Relaxed structures from a DFT study of Al on Sn's site in free-standing monolayer SnSe (puckered)

They can include metastable forms and reference structures, such as a clean host or a free molecule. Learned potentials proposed many of the starting structures, and made any amorphous part.

A slab (AlSe50Sn49, charge +1), relaxed in HSE06:
100
Lattice="20.9809 0 0 0 22.5508 0 0 0 19" pbc="T T F"
Se 2.1 2.662 7.763
Sn 4.242 4.534 7.995
Sn 20.939 4.533 8.003
Sn 0.031 0.067 8.13
Sn 4.167 0.068 8.132
Sn 8.38 0.01 8.241
Sn 16.798 0.011 8.241
Sn 12.589 4.506 8.208
Sn 8.447 4.566 8.172
Sn 16.732 4.568 8.175
Sn 0.025 9.074 8.219
Sn 4.17 9.073 8.217
Se 6.353 2.7 8.303
Se 18.825 2.701 8.305
Sn 8.396 9.07 8.265
Sn 12.588 9.126 8.265
Sn 16.781 9.07 8.267
Sn 0.001 13.588 8.295
Sn 4.195 13.587 8.294
Sn 8.354 13.605 8.338
Sn 16.823 13.605 8.34
Sn 0 18.072 8.281
Sn 4.196 18.072 8.28
Sn 12.589 22.54 8.271
Se 10.489 2.654 8.432
Se 14.69 2.655 8.433
Se 2.097 7.172 8.368
Se 6.262 7.165 8.378
Se 10.514 7.242 8.44
Se 14.663 7.243 8.441
Se 18.915 7.165 8.382
Sn 12.588 13.563 8.397
Sn 8.402 18.076 8.356
Sn 12.589 18.105 8.367
Sn 16.776 18.077 8.357
Se 2.099 20.73 8.37
Se 2.098 11.713 8.465
Se 6.3 11.702 8.505
Se 10.454 11.681 8.513
Se 14.724 11.68 8.514
Se 18.877 11.702 8.507
Se 2.098 16.189 8.497
Se 6.307 16.203 8.524
Se 18.871 16.203 8.526
Se 6.244 20.734 8.517
Se 10.487 20.679 8.504
Se 14.692 20.678 8.504
Se 18.933 20.734 8.516
Se 10.506 16.188 8.58
Se 14.672 16.189 8.581
Al 2.1 2.579 10.167
Se 0.324 0.83 10.722
Se 3.873 0.834 10.725
Se 0.359 4.434 10.689
Se 3.849 4.444 10.682
Se 8.342 0.435 10.886
Se 12.589 0.416 10.935
Se 16.835 0.435 10.886
Se 12.588 4.901 10.871
Se 8.413 4.994 10.852
Se 16.763 4.996 10.855
Se 0.032 9.423 10.892
Se 4.164 9.421 10.891
Se 0.034 18.489 10.94
Se 4.163 18.488 10.939
Sn 6.207 2.394 10.99
Sn 18.974 2.392 10.991
Sn 2.101 6.58 10.999
Sn 6.482 6.979 11.026
Sn 18.691 6.986 11.031
Se 8.285 9.304 10.972
Se 16.892 9.305 10.975
Se 12.587 9.484 10.963
Se 0.001 13.938 10.969
Se 4.195 13.939 10.967
Se 8.38 13.959 11.013
Se 16.798 13.96 11.015
Se 8.362 18.486 11.026
Se 12.589 18.504 11.026
Se 16.817 18.487 11.026
Sn 10.462 2.265 11.105
Sn 14.717 2.266 11.105
Sn 10.542 6.797 11.1
Sn 14.634 6.797 11.102
Sn 2.099 11.319 11.131
Se 12.59 13.847 11.085
Sn 2.098 20.421 11.059
Sn 6.213 11.285 11.161
Sn 10.494 11.32 11.159
Sn 14.678 11.323 11.16
Sn 18.964 11.286 11.163
Sn 2.099 15.828 11.168
Sn 6.27 15.834 11.194
Sn 10.474 15.799 11.236
Sn 14.703 15.799 11.237
Sn 18.907 15.833 11.195
Sn 6.285 20.337 11.174
Sn 18.893 20.339 11.173
Sn 10.484 20.382 11.183
Sn 14.694 20.383 11.183

A slab (AlSe50Sn49, net moment 1 μB), relaxed in HSE06:
100
Lattice="20.9809 0 0 0 22.5508 0 0 0 19" pbc="T T F"
Sn 20.826 4.633 7.772
Se 1.971 2.702 7.874
Se 6.379 7.303 7.949
Sn 8.356 4.43 8.042
Sn 16.665 4.63 8.038
Sn 4.175 9.004 8.016
Sn 12.495 9.123 8.028
Sn 8.417 9.163 7.956
Sn 16.8 0.029 8.098
Sn 0.052 0.218 8.132
Sn 12.53 4.555 8.051
Sn 16.701 9.164 8.089
Sn 0.025 13.536 8.132
Sn 16.862 13.474 8.115
Sn 4.17 13.595 8.1
Sn 8.329 13.656 8.082
Sn 12.551 13.665 8.141
Sn 12.683 18.012 8.116
Sn 20.963 18.097 8.14
Sn 8.453 22.499 8.142
Sn 12.613 22.541 8.113
Se 18.766 2.757 8.215
Se 10.455 7.206 8.195
Se 18.899 7.196 8.23
Se 14.594 7.28 8.239
Sn 0.116 8.922 8.173
Sn 4.131 18.143 8.161
Sn 8.388 18.09 8.154
Sn 16.847 18.083 8.164
Sn 4.268 22.535 8.193
Se 10.481 2.627 8.271
Se 14.647 2.701 8.268
Se 14.767 11.62 8.257
Se 18.977 11.577 8.315
Se 2.113 11.698 8.305
Se 6.27 11.732 8.257
Se 10.446 11.831 8.275
Se 10.613 16.105 8.266
Se 2.073 16.224 8.342
Se 14.802 16.163 8.333
Se 18.904 16.197 8.343
Se 6.23 16.291 8.325
Se 6.386 20.581 8.292
Se 10.554 20.635 8.323
Se 14.713 20.693 8.333
Se 2.052 20.806 8.35
Se 6.311 2.537 8.433
Se 2.229 6.971 8.434
Se 18.928 20.795 8.402
Sn 4.301 4.5 8.711
Al 1.453 2.858 10.184
Se 20.931 4.777 10.499
Sn 6.063 6.553 10.502
Se 8.339 9.413 10.641
Se 16.763 0.478 10.749
Se 8.328 4.98 10.669
Se 12.501 4.962 10.705
Se 16.66 5.063 10.703
Se 4.243 9.391 10.684
Se 12.484 9.531 10.7
Se 8.493 0.297 10.811
Se 12.594 0.439 10.773
Se 0.183 0.902 10.792
Se 0.097 9.339 10.821
Se 16.855 9.327 10.778
Se 12.705 13.831 10.812
Se 0.016 13.906 10.802
Se 16.861 13.855 10.779
Se 4.179 13.955 10.77
Se 8.328 14.038 10.754
Se 8.539 18.286 10.809
Se 12.685 18.387 10.782
Se 16.828 18.477 10.841
Se 20.953 18.454 10.805
Se 4.105 18.551 10.833
Se 4.369 0.159 10.858
Sn 10.495 2.276 10.943
Sn 14.645 2.341 10.936
Sn 18.745 2.464 10.91
Sn 10.376 6.866 10.864
Sn 14.52 6.885 10.903
Sn 18.606 7.061 10.884
Sn 6.261 11.278 10.914
Sn 10.355 11.338 10.928
Sn 14.51 11.458 10.914
Sn 10.379 15.944 10.939
Sn 2.167 11.246 10.963
Sn 18.966 11.212 10.979
Sn 14.757 15.72 10.993
Sn 2.076 15.805 11.001
Sn 18.914 15.771 11.003
Sn 6.232 15.863 10.986
Sn 10.547 20.212 10.992
Sn 14.71 20.324 10.996
Sn 18.874 20.327 11.035
Sn 2.034 20.39 11.013
Sn 6.159 20.482 10.993
Sn 6.342 2.083 11.094
Sn 2.11 6.42 11.078
Se 3.368 3.821 11.228

A slab (AlSe50Sn49, charge -1), relaxed in r2SCAN+rVV10:
100
Lattice="20.8404 0 0 0 22.4615 0 0 0 19" pbc="T T F"
Se 1.963 2.473 7.794
Sn 4.219 22.45 7.833
Sn 20.831 4.459 7.875
Sn 8.406 9.126 7.923
Sn 12.509 0.028 8.049
Sn 0.09 0.204 7.956
Sn 8.332 4.466 7.979
Sn 12.495 4.528 8.01
Sn 16.631 4.534 7.985
Sn 4.168 8.978 8.003
Sn 12.491 9.02 7.998
Sn 16.668 9.067 8.001
Sn 4.171 13.505 8.026
Sn 8.351 13.53 8.031
Sn 4.166 17.991 8.002
Sn 8.355 18.016 8.047
Sn 20.831 18.03 8.026
Sn 8.335 0.077 8.074
Se 6.369 7.295 8.055
Sn 0.115 8.919 8.111
Sn 0.009 13.506 8.051
Sn 16.713 13.515 8.071
Sn 12.548 13.608 8.063
Sn 12.546 18.025 8.099
Sn 16.729 18.097 8.108
Sn 16.703 22.441 8.052
Se 18.699 2.645 8.208
Se 10.434 7.162 8.232
Se 18.733 7.199 8.221
Se 6.284 20.603 8.246
Se 2.088 20.666 8.17
Se 10.444 2.618 8.26
Se 6.242 2.668 8.314
Se 14.574 2.657 8.262
Se 14.583 7.169 8.253
Se 6.253 11.643 8.256
Se 18.787 11.611 8.304
Se 2.082 11.662 8.285
Se 10.482 11.748 8.291
Se 14.601 11.698 8.301
Se 2.079 16.142 8.275
Se 6.26 16.155 8.28
Se 10.432 16.153 8.33
Se 18.76 16.174 8.323
Se 10.405 20.645 8.305
Se 14.578 20.605 8.341
Se 2.153 6.992 8.405
Se 14.633 16.188 8.358
Se 18.752 20.609 8.359
Sn 4.387 4.782 8.793
Al 2.207 2.024 10.112
Se 4.07 0.462 10.49
Se 8.323 4.894 10.615
Se 16.642 4.904 10.649
Se 20.669 4.852 10.553
Se 8.373 9.405 10.597
Se 8.322 0.399 10.739
Se 12.499 0.424 10.709
Se 16.688 0.432 10.699
Se 0.239 0.7 10.655
Se 12.476 4.918 10.667
Sn 6.059 6.541 10.665
Se 4.192 9.357 10.66
Se 12.506 9.411 10.662
Se 16.664 9.401 10.67
Se 0.008 13.893 10.712
Se 4.175 13.895 10.688
Se 8.328 13.902 10.697
Se 12.532 13.927 10.735
Se 16.708 13.903 10.734
Se 0.032 18.403 10.685
Se 4.151 18.403 10.657
Se 8.32 18.408 10.715
Se 0.033 9.353 10.757
Se 12.5 18.404 10.76
Se 16.691 18.409 10.797
Sn 10.397 2.286 10.929
Sn 14.597 2.286 10.927
Sn 18.773 2.379 10.886
Sn 10.344 6.785 10.897
Sn 14.541 6.782 10.912
Sn 18.706 6.781 10.876
Sn 2.14 11.209 10.945
Sn 6.261 11.2 10.919
Sn 10.4 11.265 10.943
Sn 2.089 15.759 10.939
Sn 6.247 15.755 10.943
Sn 6.251 20.249 10.907
Sn 2.099 20.307 10.85
Sn 6.201 2.318 10.954
Sn 18.788 11.222 10.964
Sn 14.58 11.269 10.951
Sn 10.428 15.752 10.985
Sn 14.625 15.777 11.006
Sn 18.784 15.768 10.98
Sn 18.767 20.248 10.986
Sn 10.411 20.286 10.97
Sn 14.589 20.277 11.005
Sn 2.013 6.42 11.06
Se 3.232 3.868 11.206

A slab (AlSe50Sn49, charge -1), relaxed in r2SCAN+rVV10:
100
Lattice="20.8404 0 0 0 22.4615 0 0 0 19" pbc="T T F"
Se 2.091 2.644 7.829
Sn 4.237 22.418 7.761
Sn 4.135 8.97 7.927
Sn 4.167 13.508 7.935
Sn 8.39 13.556 7.937
Sn 4.163 17.982 7.894
Sn 8.379 17.991 7.914
Sn 20.822 18.01 7.918
Sn 12.505 0.03 7.985
Sn 8.336 0.068 7.993
Sn 16.707 0.099 8.035
Sn 0.076 0.198 7.955
Sn 0.003 4.519 7.97
Sn 8.288 4.485 8.026
Sn 16.635 4.513 8.025
Sn 12.479 8.98 8.033
Sn 16.674 9.011 8.049
Sn 8.378 9.092 7.957
Sn 16.695 13.47 7.997
Sn 20.824 13.478 7.977
Sn 12.573 13.566 7.98
Sn 12.573 18.082 7.985
Sn 16.732 18.089 8.005
Sn 12.47 4.537 8.052
Sn 0.072 8.907 8.138
Se 6.291 20.573 8.137
Se 2.082 20.661 8.108
Se 18.704 2.616 8.19
Se 6.299 7.26 8.176
Se 2.076 11.648 8.237
Se 6.267 11.674 8.18
Se 10.496 11.725 8.219
Se 2.06 16.137 8.165
Se 6.257 16.139 8.157
Se 10.453 16.136 8.19
Se 18.756 16.145 8.22
Se 14.669 16.225 8.226
Se 10.409 20.63 8.191
Se 14.569 20.608 8.213
Se 10.404 2.641 8.253
Se 14.55 2.668 8.275
Se 10.383 7.143 8.289
Se 14.572 7.13 8.286
Se 18.749 7.149 8.29
Se 14.599 11.633 8.274
Se 18.767 11.584 8.269
Se 18.82 20.749 8.271
Se 6.226 2.663 8.351
Se 2.152 7.024 8.494
Sn 4.232 4.703 8.739
Al 2.302 1.994 10.106
Se 4.108 0.363 10.426
Se 0.316 0.73 10.644
Se 20.768 4.769 10.633
Se 4.21 9.479 10.579
Se 8.369 9.491 10.614
Se 0.006 13.895 10.634
Se 4.169 13.927 10.588
Se 8.35 13.925 10.597
Se 16.691 13.916 10.645
Se 12.564 13.971 10.638
Se 0.017 18.398 10.571
Se 4.158 18.369 10.552
Se 8.334 18.373 10.581
Se 12.516 18.391 10.639
Se 8.329 0.326 10.656
Se 12.468 0.389 10.654
Se 16.639 0.371 10.68
Se 8.19 4.887 10.668
Se 12.432 4.911 10.712
Se 16.646 4.872 10.692
Se 12.497 9.401 10.686
Se 16.665 9.383 10.707
Se 16.743 18.474 10.679
Sn 6.024 6.876 10.831
Se 0.024 9.396 10.763
Sn 6.308 11.355 10.847
Sn 2.083 15.784 10.837
Sn 6.266 15.78 10.827
Sn 6.276 20.215 10.801
Sn 2.112 20.264 10.783
Sn 14.609 2.218 10.935
Sn 10.361 2.251 10.907
Sn 18.975 2.56 10.878
Sn 10.274 6.728 10.949
Sn 14.544 6.748 10.945
Sn 18.809 6.669 10.942
Sn 14.593 11.248 10.937
Sn 18.774 11.234 10.945
Sn 2.073 11.292 10.903
Sn 10.443 11.318 10.887
Sn 10.474 15.822 10.853
Sn 14.634 15.822 10.887
Sn 18.772 15.771 10.881
Sn 10.437 20.26 10.861
Sn 18.8 20.302 10.901
Sn 14.648 20.371 10.884
Sn 6.188 2.219 10.989
Sn 2.865 6.619 11.097
Se 3.387 3.768 11.239

A slab (AlSe50Sn49, charge -1), relaxed in r2SCAN+rVV10:
100
Lattice="20.8404 0 0 0 22.4615 0 0 0 19" pbc="T T F"
Sn 20.695 4.513 7.749
Se 1.869 2.545 7.849
Sn 8.381 9.119 8.009
Sn 0.065 0.24 8.084
Sn 8.349 4.398 8.128
Sn 12.473 4.526 8.104
Sn 16.557 4.606 8.051
Se 6.378 7.257 8.141
Sn 4.181 8.921 8.054
Sn 12.414 9.086 8.087
Sn 16.632 9.117 8.114
Sn 0.047 13.488 8.15
Sn 4.171 13.535 8.129
Sn 8.292 13.597 8.137
Sn 16.692 22.408 8.127
Sn 4.253 0.037 8.226
Sn 0.178 8.853 8.19
Sn 16.765 13.438 8.153
Sn 12.506 13.628 8.186
Sn 12.608 17.941 8.19
Sn 0 18.038 8.166
Sn 8.352 18.031 8.215
Sn 4.124 18.085 8.194
Sn 16.759 18.05 8.219
Sn 8.405 22.443 8.221
Sn 12.535 22.436 8.179
Se 18.597 2.705 8.253
Se 10.405 7.174 8.336
Se 18.791 7.166 8.288
Se 14.515 7.26 8.333
Se 10.472 2.584 8.38
Se 14.563 2.684 8.365
Se 2.229 6.904 8.446
Se 18.86 11.547 8.387
Se 14.683 11.588 8.359
Se 2.118 11.659 8.374
Se 6.244 11.673 8.358
Se 10.41 11.806 8.381
Se 10.536 16.038 8.388
Se 2.083 16.166 8.422
Se 6.208 16.236 8.424
Se 18.797 16.151 8.431
Se 6.36 20.516 8.385
Se 2.065 20.745 8.387
Se 6.335 2.538 8.535
Se 14.701 16.106 8.454
Se 10.488 20.559 8.453
Se 14.6 20.56 8.463
Se 18.746 20.601 8.476
Sn 4.459 4.649 8.865
Al 1.437 2.765 10.166
Se 20.802 4.719 10.464
Se 16.573 5.041 10.713
Sn 6.056 6.516 10.75
Se 4.202 9.324 10.717
Se 8.336 9.411 10.682
Se 12.542 0.417 10.834
Se 16.66 0.438 10.769
Se 0.135 0.823 10.768
Se 8.333 4.886 10.75
Se 12.449 4.939 10.756
Se 0.114 9.302 10.832
Se 16.766 9.292 10.802
Se 12.433 9.502 10.753
Se 16.772 13.821 10.815
Se 0.033 13.858 10.817
Se 4.168 13.907 10.795
Se 8.276 13.972 10.809
Se 0.003 18.394 10.826
Se 4.335 0.196 10.888
Se 8.454 0.295 10.893
Sn 18.534 7 10.935
Se 12.621 13.795 10.859
Se 8.462 18.238 10.868
Se 12.588 18.298 10.858
Se 16.713 18.363 10.91
Se 4.088 18.494 10.859
Sn 14.577 2.304 11.03
Sn 18.632 2.43 10.95
Sn 10.307 6.799 11.002
Sn 14.448 6.86 10.992
Sn 2.173 11.189 11.03
Sn 6.23 11.194 11.01
Sn 18.87 11.168 11.047
Sn 10.313 11.319 11.034
Sn 14.456 11.396 11.009
Sn 10.443 2.263 11.054
Sn 2.206 6.304 11.093
Sn 2.082 15.749 11.076
Sn 14.674 15.675 11.103
Sn 18.809 15.723 11.086
Sn 6.2 15.809 11.081
Sn 10.343 15.848 11.055
Sn 10.465 20.139 11.118
Sn 14.613 20.209 11.125
Sn 18.75 20.234 11.105
Sn 2.03 20.349 11.051
Sn 6.13 20.419 11.079
Sn 6.31 2.126 11.181
Se 3.321 3.694 11.251

A slab (AlSe50Sn49, charge -1, net moment 2 μB), relaxed in r2SCAN+rVV10:
100
Lattice="20.8404 0 0 0 22.4615 0 0 0 19" pbc="T T F"
Sn 0.013 4.513 7.546
Sn 4.19 9.027 7.541
Sn 20.835 9.027 7.543
Sn 8.318 9.011 7.637
Sn 16.604 4.582 7.713
Se 2.071 7.212 7.701
Sn 12.397 9.029 7.67
Sn 16.613 9.044 7.661
Sn 16.674 13.48 7.671
Sn 20.838 13.538 7.659
Sn 4.171 13.568 7.658
Sn 8.317 13.617 7.701
Sn 12.487 13.584 7.734
Sn 16.723 0.057 7.837
Se 2.142 2.628 7.83
Sn 12.432 4.486 7.799
Se 18.802 7.088 7.841
Se 6.276 7.175 7.816
Sn 12.576 18.006 7.793
Sn 20.824 18.05 7.772
Sn 4.13 18.099 7.828
Sn 8.366 18.061 7.816
Sn 16.726 18.068 7.821
Sn 12.524 0.008 7.864
Sn 0.118 0.27 7.91
Sn 8.21 4.324 7.902
Se 14.505 7.195 7.921
Se 14.666 11.534 7.886
Se 18.773 11.647 7.887
Se 2.1 11.688 7.85
Se 6.263 11.712 7.893
Se 10.391 11.752 7.919
Sn 8.327 0.032 7.968
Se 18.706 2.716 7.955
Se 10.373 7.118 7.967
Se 10.574 16.04 7.965
Se 2.068 16.178 7.988
Se 6.221 16.242 7.999
Se 14.688 16.166 8.008
Se 18.766 16.152 7.98
Sn 4.263 22.459 7.963
Se 10.399 2.576 8.129
Se 14.57 2.673 8.059
Se 6.379 20.458 8.088
Se 10.48 20.593 8.099
Se 14.641 20.634 8.103
Se 2.045 20.707 8.125
Se 18.839 20.741 8.15
Se 6.21 2.487 8.42
Sn 4.2 4.627 9.151
Al 1.586 2.757 10.143
Se 0.158 4.779 10.226
Se 0.068 9.371 10.219
Se 4.167 9.403 10.217
Sn 2.263 6.716 10.348
Se 16.783 9.283 10.333
Se 8.284 9.402 10.302
Se 12.431 9.481 10.326
Se 0.008 13.849 10.332
Se 16.715 13.824 10.338
Se 4.16 13.903 10.329
Se 12.456 4.946 10.439
Se 16.607 5.054 10.362
Se 12.632 13.756 10.401
Se 8.303 13.96 10.374
Se 20.804 18.321 10.444
Se 12.548 0.408 10.532
Se 16.707 0.498 10.491
Se 8.312 4.937 10.509
Sn 6.104 6.646 10.458
Sn 18.598 7.02 10.499
Sn 18.833 11.22 10.544
Sn 2.103 11.26 10.509
Sn 6.215 11.268 10.543
Sn 14.475 11.381 10.543
Se 8.51 18.177 10.471
Se 12.608 18.313 10.463
Se 4.082 18.394 10.511
Se 16.735 18.38 10.506
Se 8.447 0.206 10.635
Se 0.171 0.841 10.591
Sn 18.687 2.493 10.649
Sn 10.341 6.81 10.646
Sn 14.471 6.865 10.597
Sn 10.32 11.308 10.576
Sn 2.064 15.738 10.637
Sn 18.772 15.707 10.632
Sn 10.364 15.858 10.632
Se 4.328 22.452 10.634
Sn 14.582 2.319 10.723
Sn 14.635 15.683 10.657
Sn 6.214 15.795 10.65
Sn 10.396 2.188 10.796
Sn 2.02 20.241 10.769
Sn 10.45 20.17 10.756
Sn 14.616 20.218 10.753
Sn 18.774 20.226 10.764
Sn 6.157 20.308 10.781
Sn 6.127 2.016 11.072
Se 3.437 3.408 11.459

A slab (AlSe50Sn49, charge -1), relaxed in HSE06:
100
Lattice="20.9809 0 0 0 22.5508 0 0 0 19" pbc="T T F"
Se 2.08 2.627 7.83
Sn 4.246 22.5 7.78
Sn 4.177 18.041 7.923
Sn 8.418 18.046 7.938
Sn 12.573 0.013 8.025
Sn 8.379 0.058 8.03
Sn 0.068 0.19 7.992
Sn 20.97 4.516 8.012
Sn 4.158 8.989 7.976
Sn 8.424 9.109 7.982
Sn 4.182 13.541 7.961
Sn 16.795 13.512 8.022
Sn 20.954 13.515 8.008
Sn 8.436 13.597 7.963
Sn 12.644 13.602 8.002
Sn 12.643 18.142 8.013
Sn 16.829 18.146 8.035
Sn 20.95 18.069 7.952
Sn 16.805 0.078 8.082
Sn 8.334 4.495 8.069
Sn 12.546 4.535 8.093
Sn 16.734 4.513 8.075
Se 6.335 7.272 8.148
Sn 12.555 8.998 8.063
Sn 16.78 9.026 8.084
Se 6.296 11.702 8.139
Se 2.061 16.186 8.127
Se 6.28 16.187 8.112
Se 10.503 16.182 8.14
Se 6.316 20.647 8.095
Se 2.085 20.735 8.081
Se 10.463 2.636 8.225
Se 18.822 2.614 8.18
Sn 0.062 8.921 8.174
Se 18.878 11.619 8.235
Se 2.075 11.672 8.198
Se 14.688 11.663 8.236
Se 10.556 11.756 8.174
Se 18.871 16.195 8.185
Se 14.752 16.277 8.189
Se 10.461 20.699 8.159
Se 14.649 20.67 8.181
Se 6.263 2.662 8.33
Se 14.638 2.658 8.26
Se 14.661 7.139 8.258
Se 10.446 7.154 8.26
Se 18.866 7.154 8.273
Se 18.93 20.813 8.258
Se 2.159 7.035 8.493
Sn 4.243 4.687 8.723
Al 2.312 1.985 10.108
Se 4.119 0.352 10.446
Se 4.234 9.499 10.627
Se 8.415 9.519 10.636
Se 4.184 13.962 10.613
Se 8.394 13.963 10.622
Se 4.174 18.426 10.581
Se 8.367 18.425 10.604
Se 0.008 18.45 10.605
Se 8.371 0.314 10.693
Se 16.709 0.326 10.726
Se 12.531 0.366 10.694
Se 0.329 0.731 10.679
Se 20.879 4.762 10.674
Se 8.241 4.89 10.707
Se 16.744 4.876 10.74
Se 12.571 9.429 10.712
Se 16.764 9.409 10.738
Se 20.976 13.933 10.664
Se 12.632 14.012 10.658
Se 16.788 13.961 10.668
Se 12.574 18.436 10.665
Se 16.84 18.524 10.71
Se 12.506 4.917 10.75
Sn 6.066 6.912 10.803
Se 0.001 9.437 10.79
Sn 6.347 11.394 10.805
Sn 10.501 11.352 10.842
Sn 2.088 15.83 10.796
Sn 6.296 15.824 10.781
Sn 18.885 15.819 10.844
Sn 10.535 15.876 10.802
Sn 14.714 15.871 10.847
Sn 2.116 20.328 10.753
Sn 6.307 20.28 10.757
Sn 10.493 20.316 10.825
Sn 10.414 2.247 10.879
Sn 14.687 2.195 10.919
Sn 19.112 2.564 10.866
Sn 10.338 6.739 10.921
Sn 18.913 6.678 10.927
Sn 14.629 6.765 10.918
Sn 2.07 11.327 10.864
Sn 14.68 11.281 10.898
Sn 18.884 11.276 10.912
Sn 14.741 20.446 10.853
Sn 18.906 20.352 10.884
Sn 6.212 2.217 10.965
Sn 2.905 6.637 11.083
Se 3.411 3.77 11.22

A slab (AlSe50Sn49, charge -1, net moment 2 μB), relaxed in HSE06:
100
Lattice="20.9809 0 0 0 22.5508 0 0 0 19" pbc="T T F"
Sn 20.806 4.731 7.567
Sn 0.031 9.012 7.57
Sn 4.239 9.073 7.568
Sn 16.635 4.629 7.739
Se 2.133 7.243 7.665
Sn 8.356 9.057 7.673
Sn 12.407 9.104 7.715
Sn 16.586 9.195 7.69
Sn 16.82 13.48 7.711
Sn 0.003 13.588 7.684
Sn 4.171 13.629 7.679
Sn 8.305 13.714 7.732
Se 2.3 2.417 7.83
Sn 12.482 4.505 7.838
Se 19.071 6.953 7.81
Se 6.327 7.203 7.8
Se 2.115 11.725 7.81
Sn 12.459 13.743 7.765
Sn 12.698 18.03 7.834
Sn 16.842 18.134 7.842
Sn 20.933 18.125 7.78
Sn 4.088 18.202 7.818
Sn 8.284 18.255 7.816
Sn 12.61 0.005 7.892
Sn 16.815 0.056 7.86
Sn 4.096 0.211 7.887
Sn 0.068 0.287 7.889
Se 18.77 2.814 7.913
Sn 8.274 4.343 7.927
Se 14.526 7.292 7.903
Se 14.873 11.444 7.882
Se 18.936 11.677 7.853
Se 6.281 11.777 7.866
Se 10.389 11.868 7.905
Se 18.89 16.205 7.937
Se 2.05 16.251 7.939
Se 14.633 2.688 8.033
Se 10.416 7.157 7.959
Se 10.75 15.996 7.96
Se 14.816 16.205 7.984
Se 6.187 16.363 7.954
Se 6.515 20.431 8.033
Se 1.991 20.841 8.049
Sn 8.407 22.531 7.997
Se 10.468 2.569 8.104
Se 10.585 20.655 8.063
Se 14.746 20.709 8.067
Se 18.919 20.805 8.114
Se 6.3 2.472 8.41
Sn 4.253 4.565 9.124
Al 1.649 2.689 10.1
Se 0.267 4.712 10.218
Se 0.105 9.37 10.244
Se 4.202 9.434 10.244
Sn 2.32 6.702 10.302
Se 17.008 9.203 10.343
Se 8.316 9.458 10.334
Se 4.162 13.973 10.348
Se 16.661 5.1 10.389
Sn 6.138 6.643 10.426
Se 12.443 9.569 10.37
Se 12.816 13.704 10.426
Se 0.014 13.897 10.356
Se 16.863 13.856 10.375
Se 8.285 14.077 10.403
Se 16.83 0.531 10.509
Se 8.367 4.953 10.534
Se 12.522 4.977 10.475
Sn 18.735 7.002 10.478
Sn 18.996 11.204 10.506
Sn 2.119 11.292 10.469
Sn 6.235 11.324 10.517
Sn 14.522 11.443 10.545
Se 8.64 18.183 10.476
Se 12.73 18.371 10.499
Se 16.847 18.429 10.527
Se 20.929 18.414 10.451
Se 4.034 18.513 10.497
Se 12.642 0.39 10.562
Se 0.131 0.851 10.573
Sn 18.81 2.546 10.601
Sn 10.391 6.838 10.635
Sn 14.53 6.916 10.576
Sn 10.334 11.394 10.56
Sn 14.777 15.704 10.629
Sn 2.052 15.816 10.591
Sn 18.907 15.765 10.59
Sn 6.185 15.905 10.605
Sn 10.369 15.958 10.618
Se 4.393 22.509 10.558
Se 8.534 0.156 10.662
Sn 14.674 2.329 10.696
Sn 10.559 20.234 10.719
Sn 14.725 20.29 10.718
Sn 18.873 20.302 10.728
Sn 1.979 20.379 10.696
Sn 6.154 20.384 10.7
Sn 10.464 2.159 10.77
Sn 6.171 1.991 11.057
Se 3.503 3.349 11.433

A slab (AlSe50Sn49, charge -2, net moment 1 μB), relaxed in r2SCAN+rVV10:
100
Lattice="20.8404 0 0 0 22.4615 0 0 0 19" pbc="T T F"
Sn 4.117 0.108 7.249
Sn 0.023 9.054 7.216
Sn 16.663 9.072 7.213
Sn 0.026 13.498 7.232
Sn 4.193 13.498 7.25
Sn 8.326 13.528 7.249
Sn 12.455 13.569 7.229
Sn 16.634 13.599 7.239
Sn 8.22 0.235 7.293
Sn 8.318 4.372 7.335
Sn 0.108 4.5 7.323
Sn 12.526 4.514 7.318
Sn 16.708 4.545 7.314
Sn 4.184 8.886 7.319
Sn 8.213 8.855 7.326
Sn 12.458 9.004 7.265
Sn 0.011 18.021 7.28
Sn 16.712 17.986 7.277
Sn 4.176 18.065 7.27
Sn 8.329 18.119 7.259
Sn 12.469 18.165 7.291
Sn 12.578 22.409 7.295
Sn 16.766 0.077 7.372
Se 18.754 11.701 7.448
Sn 0.114 0.238 7.452
Se 6.408 2.402 7.496
Se 10.399 7.115 7.541
Se 2.038 7.181 7.522
Se 14.588 7.176 7.506
Se 18.719 7.227 7.481
Se 2.137 11.629 7.501
Se 6.273 11.657 7.512
Se 10.399 11.661 7.476
Se 14.525 11.717 7.462
Se 14.672 16.142 7.472
Se 18.808 16.1 7.505
Se 2.107 16.177 7.495
Se 6.259 16.206 7.487
Se 10.395 16.255 7.489
Se 10.591 20.504 7.501
Se 2.046 20.659 7.55
Se 6.203 20.718 7.524
Se 10.506 2.605 7.577
Se 14.629 2.68 7.565
Se 18.789 2.67 7.607
Se 14.718 20.605 7.572
Se 18.872 20.747 7.626
Se 6.196 6.967 7.707
Se 2.181 2.757 7.799
Sn 3.949 4.575 9.701
Se 4.07 0.399 9.922
Se 20.725 5.005 9.936
Se 12.482 9.423 9.912
Se 16.63 9.504 9.861
Se 20.822 9.452 9.872
Se 0.052 13.874 9.894
Se 4.197 13.918 9.904
Se 8.347 13.944 9.9
Se 16.681 13.872 9.903
Se 12.467 13.973 9.882
Se 16.764 18.34 9.95
Se 0.014 18.351 9.947
Se 4.18 18.4 9.933
Se 8.313 18.469 9.922
Se 8.495 0.235 9.959
Se 12.614 0.352 9.958
Se 16.747 0.476 10.03
Al 2.141 1.91 10.045
Se 8.406 4.8 10.01
Se 12.532 4.941 9.97
Se 16.674 4.957 9.961
Se 4.194 9.375 9.963
Se 8.319 9.382 9.955
Se 12.614 18.312 9.961
Sn 10.374 11.267 10.135
Sn 14.555 11.34 10.12
Sn 18.747 11.347 10.109
Sn 6.263 15.798 10.142
Sn 10.409 15.846 10.142
Sn 14.551 15.847 10.124
Se 0.125 0.553 10.163
Sn 10.458 2.148 10.23
Sn 14.637 2.282 10.223
Sn 5.993 2.467 10.168
Sn 2.051 6.724 10.206
Sn 10.404 6.739 10.204
Sn 14.587 6.825 10.171
Sn 18.749 6.881 10.152
Sn 2.1 11.234 10.165
Sn 6.243 11.243 10.176
Sn 18.767 15.705 10.163
Sn 2.107 15.762 10.152
Sn 2.096 20.238 10.201
Sn 14.628 20.185 10.224
Sn 18.784 20.212 10.242
Sn 6.253 20.32 10.178
Sn 10.369 20.399 10.158
Sn 18.809 2.428 10.281
Sn 6.236 6.511 10.348
Se 2.717 3.354 11.787
